First-principles data

According to LAK on r2SCAN geometries, an O atom (bonded to 4 Zn; 3.14 Å from the defect) at an O vacancy holding one H (charge +1; as H on metal; the missing O was bonded to 2 Ga and 1 Zn; nearest metals Ga at 1.8 Å, Zn at 2.1 Å, Ga at 2.8 Å, Zn at 2.9 Å and Ga at 3.2 Å) in amorphous Ga-Zn-O with Ga:Zn = 1:1 (remark: such values missed their lab check; a learned potential made the glass) has a ¹⁷O C_Q of -3.52 MHz.
At the r2SCAN+rVV10 level, a surface O atom (bonded to H and 3 Hf; 2.5 Å below the adsorbate-free surface's top heavy atom) beside intact adsorbed SiMe2Cl2 on am-HfO₂ with a surface OH concentration of 6.7 per nm² (coverage 0.84 per nm²) (remark: one small patch, and a learned potential made the glass; at best metastable, as a reacted form is lower; a bond of the surface opens) shows an O–H bond length of 0.96 Å, a length of the shortest oxygen–hafnium bond of 2.10 Å and a maximum bond distance r_max(O–Hf) of 2.37 Å.
According to HSE06 on r2SCAN geometries, an O atom (bonded to 3 In; to 4 In without the defect; 3.37 Å from the defect) at an O vacancy (charge +2; the missing O was bonded to 4 In; nearest metals In at 2.5 Å, In at 2.5 Å, In at 2.5 Å, In at 2.7 Å and In at 3.5 Å) in a-In₂O₃ (remark: such values missed their lab check; a learned potential made the glass) has a ¹⁷O C_Q of 5.42 MHz.
At the DFT-HSE06 level, an aluminum dopant on a boron site paired with antisite boron on the nitrogen sublattice in h-BN (space group P6₃/mmc) (at the measured lattice, charge +1, spin 1/2, about Cs symmetry, nucleus: B with 2 N at 1.40 to 1.46 Å and 1 B at 1.60 Å, 1.6 Å from the atom with the most spin, mean of 2 alike) shows a ¹¹B quadrupolar coupling constant CQ of 3.92 MHz, a quadrupolar asymmetry parameter ηQ of 0.27, a spin-up minus spin-down electron count in the atom's Voronoi cell of 0.030 electrons, a s-projected spin magnetization within the atom's PAW sphere of -0.004 electrons and a site-projected net spin of p character (PAW sphere) of -0.004 electrons.
According to ωB97M-V//r2SCAN+rVV10, the ligand transfer F* + TiCl4 → Cl* + TiFCl3, which hands Cl to a top Hf atom (originally bonded to 6 F; already with 1 Cl in place of as many F) on HfF₄(100) surface (1.52 nm² cell) (remark: not checked against measurements) has an energy of the most stable bound configuration located relative to reactants at infinite separation of -1.11 eV and an energy change from the most tightly bound state found to the separated products of 1.37 eV.
At the r2SCAN with semicore states level, a Ga atom (bonded to 4 O at 1.79 to 1.92 Å) in amorphous In-Ga-O with In:Ga = 1:5 (defect-free, quenched sample 5) (remark: such values missed their lab check; a learned potential made the glass) shows a ⁷¹Ga quadrupolar coupling constant C_Q of 25.5 MHz.
According to RPBE + defect scattering theory, an interstitial nitrogen atom paired with an aluminum vacancy in Al₈Mo₃ (space group C2/m) (vacancy on the 4i Al site whose nearest neighbor is Mo at 2.55 Å, cell with β = 101°) (remark: not checked against measurements; only the initial slope, as a whole at.% may add far less) has a Δρ0,avg/c in the dilute limit of 172 μΩ cm per at.%.
According to r2SCAN+rVV10, a ferroelectric Pca2_1 ZrO₂(111) film sandwiched between Ru(0001) electrodes under short-circuit conditions (6 cation planes thick, hcp Ru strained to fit the film, abrupt single-domain model, polarization counted from cubic fluorite, with 1 O added for each outermost cation at its top interface, polarized away from the top interface) (remark: not checked against measurements) has a fraction of the bulk out-of-plane polarization retained at the center of the film of 73 %.